Computed values

an O vacancy in amorphous InGaZnO4, 168-atom sample no. 1
functional: r2SCAN
remark: a learned potential made the glass; not checked against measurements; the RPA puts such levels lower in energy
energy separation EC − ET for the +2/0 transition between the lowest-energy sites of the two charge states: -0.36 eV